Task: estimate the r²SCAN result for In5As3Se3 (Pmm2) (element: Se).
Answer: mean screening shift of Se 3d5/2 0.47 eV